## gas-phase reaction Ba(OMe)2 → BaH(OMe) + HCHO
r²SCAN-D4//PBE0-D3(BJ) results
remark: not checked against measurements
enthalpy of reaction at 298 K: 259.9 kJ mol⁻¹

## the gas-phase oxidative addition Rh(hfac)(CO)2 + H2 → RhH2(hfac)(CO)2, hfac: hexafluoroacetylacetonate
PBE0-D3(BJ)//ωB97X-D3(BJ) results
remark: the same calculation in ωB97M-V missed its lab check on transition metals' reaction enthalpies
ΔH$_{rxn}$ at 298 K: 46.2 kJ mol⁻¹

## gas-phase reaction GaH2(NHMe) → GaH + MeNH2
PBE0-D3(BJ) results
remark: not checked against measurements
enthalpy of reaction at 298 K: 117.8 kJ mol⁻¹
ΔS(298 K, 1 bar) for the reaction: 137 J/(mol K)

## gas-phase reaction MoF6 → MoF5 + F
CCSD(T)//PBE0-D3(BJ) results
enthalpy of reaction at 298 K: 351.7 kJ mol⁻¹

## gas-phase reaction GeH3(OtBu) → GeH3(OH) + Me2C=CH2
CCSD(T)//PBE0-D3(BJ) results
remark: not checked against measurements
enthalpy of reaction at 298 K: 58.5 kJ mol⁻¹

## gas-phase reaction Y(Me-amd)3 + H2O → Y(OH)(Me-amd)2 + HMe-amd, Me-amd: N,N'-dimethylacetamidinato
r²SCAN-D4//PBE0-D3(BJ) results
remark: not checked against measurements
enthalpy of reaction at 298 K: 13.8 kJ mol⁻¹

## gas-phase reaction Al(N(CH3)2)3 → Al(N(CH3)2) + CH3N(CH3)N(CH3)CH3
r²SCAN+rVV10//PBE0-D3(BJ) results
remark: not checked against measurements
enthalpy of reaction at 298 K: 368.8 kJ mol⁻¹

## gas-phase reaction Al(N(CH3)2)2(iPr-amd) → AlH(N(CH3)2)(iPr-amd) + CH3NCH2, iPr-amd: N,N'-diisopropylacetamidinate
PBE0-D3(BJ) results
remark: not checked against measurements
enthalpy of reaction at 298 K: 175.1 kJ mol⁻¹
reaction entropy change, ΔS$_{r}$, at 298 K and 1 bar: 177 J/(mol K)

## the gas-phase reaction Ba(dmap)2 + H2O → Ba(OH)(dmap) + Hdmap, dmap: 1-dimethylamino-2-propoxo
CCSD(T)//PBE0-D3(BJ) results
remark: not checked against measurements
enthalpy of reaction at 298 K: 44.7 kJ mol⁻¹

## gas-phase reaction Si(OiPr)4 + HF → SiF(OiPr)3 + iPrOH
ωB97M(2)//PBE0-D3(BJ) results
remark: not checked against measurements
enthalpy of reaction at 298 K: -29.2 kJ mol⁻¹

## gas-phase ligand exchange Al(CH3)2Cl + AlCl3 → Al(CH3)Cl2 + Al(CH3)Cl2
PW6B95-D3(BJ)//ωB97X-D3(BJ) results
remark: not checked against measurements
ΔH$_{rxn}$ at 298 K: -18.8 kJ mol⁻¹

## gas-phase reaction Zn(N(CH3)2)(C2H5) → Zn(C2H5) + N(CH3)2
CCSD(T)//PBE0-D3(BJ) results
remark: not checked against measurements
enthalpy of reaction at 298 K: 304.0 kJ mol⁻¹